According to PET-MAD-S 1.6+D3(BJ) (machine-learned potential), LiCaCl3 (lithium calcium chloride) (Cmc21) (under +2.25% shear between [001] and [010]) has an E_strain of 0.493 meV/atom and a σ_shear of 0.334 GPa.
According to SCAN, Hf5ZrSe3 (hafnium zirconium selenide) (R3) (at the lattice parameters of Hf5ZrS3) has an average DOS within approximately ±0.2 eV of the Fermi level of 0.254 states/eV per atom.
According to r2SCAN+rVV10, NbSn2S3Se3 (R3) has an average DOS within approximately ±0.2 eV of the Fermi level of 0.225 states/eV per atom.
According to r²SCAN, HfTi3C2N2 (Pmmm) (+1% (001) biaxial strain) has a longest C bond length in the first coordination shell of 2.239 angstrom and an εzz (z normal to the (001) plane) of -0.536 %.
At the GGA-PBEsol level, Zr4FeN2 (Cmcm) (spins alternating (001) planes) shows an average DOS within approximately ±0.4 eV of the Fermi level of 0.553 states/eV per atom, a spin polarisation near the Fermi level of -0.03 % and a relative energy vs. the run started from ferromagnetic order of 0.00 meV per Fe atom.
According to QSGW, La2ScAlO6 (lanthanum scandium aluminum oxide) (R-3) has a photon energy at which the absorption coefficient reaches 10 μm⁻¹ of 7.425 eV, a 589 nm reflectivity of 10.81 %, a n(589 nm) of 1.980, an extinction coefficient k at 589 nm of 0.000, a n(193 nm) of 2.346 and an extinction coefficient k at 193 nm of 0.000.
According to HSE06, Ba2Sc3GaO8 (barium scandium gallium oxide) (P3) (at the lattice parameters of Ba2Al3GaO8) has a computed electronic band gap of 4.83 eV.
At the PET-OMat-S (machine-learned potential) level, ZrTaTi2V2Ru2 (P-4m2) shows a bulk modulus B0 of 148 GPa.
According to GGA-PBEsol, ScRhIn5 intermetallic (P4/mmm) has a formation energy per atom of -0.39 eV/atom.
At the r²SCAN level, monoclinic Cu2GeS3 (Cc) shows a lattice parameter along the a axis of 6.420 angstrom, a cell parameter along the b axis of 11.21 angstrom, a unit-cell edge length c of 6.441 angstrom, a density of 4.485 g cm⁻³, an avg. NN distance rNN of 2.246 angstrom and a β (conventional cell) of 109.0 degrees. Experiment gives Cu2GeS3 (Cc) a = 5.3 Å (on the paper's own axes) and a density of 4.36 g/cm³.
At the HSE06 level, Au2CdPbS3Te (Cm) (remark: doubtful: the cell's symmetry or starting geometry may have kept it from a lower structure) shows a formation energy per atom of -0.15 eV/atom.
At the GGA-PBEsol level, Sc2Ni9Ga (P4/mmm) shows a formation energy per atom of -0.38 eV/atom.
At the r²SCAN level, Zn2PN3 (Cmce) (remark: doubtful) shows an electron effective mass m* of 0.51 m_0.
At the AM05 level, Al3Cu4 intermetallic (I4/mmm) (+1% strain applied along the [001] axis) shows an average DOS within approximately ±0.2 eV of the Fermi level of 0.194 states/eV per atom.
According to SevenNet-l3i5 (machine-learned potential), VIrCoGa (F-43m) (remark: without LO-TO splitting) has a highest optical phonon frequency at Γ of 167 cm⁻¹.
At the HSE06 level, ZnPb3S4 (zinc lead sulfide) (R-3m) shows a computed lowest direct band-gap energy E_dir of 0.978 eV.
At the WC level, Ba2MnN3 (barium manganese nitride) (P-1) shows a net spin moment of 0.00 μB/atom.
According to HSE06, Ti2FeRuCo2Al2 (P-4m2) (remark: doubtful) has a computed electronic band gap of 1.06 eV.
At the GGA-PBEsol level, Pt7NiGe4 (platinum nickel germanide) (C2/m) (at the lattice parameters of Co7NiGe4) shows an avg. NN distance rNN of 2.349 angstrom and a mean first-shell distance ⟨R⟩ for the Pt site of 2.575 angstrom.
At the r²SCAN level, Mn4Pd3Ni (I4/mmm) shows a net spin moment of 2.30 μB/atom.
According to rVV10, W2VS5Te (P3m1) has an average volume per atom of 19.5 Å^3/atom.
According to LDA+SOC, La2Pd4GaAl3 intermetallic (P-4m2) (-2.4% strain applied along the [001] axis) (remark: doubtful) has an E_strain of 1.446 meV/atom.
According to HSE06, K4WO5 (potassium tungsten oxide) (I4) has a density of 3.857 g cm⁻³, an avg. NN distance rNN of 2.157 angstrom, a lattice parameter along the a axis of 8.055 angstrom, a unit-cell edge length c of 5.577 angstrom and an average K-site bond length (6 nearest neighbors) of 2.823 angstrom.
At the GGA-PBEsol level, LaPb2TaO6 (I4/m) (remark: without LO-TO splitting) shows a highest optical phonon frequency at Γ of 778 cm⁻¹.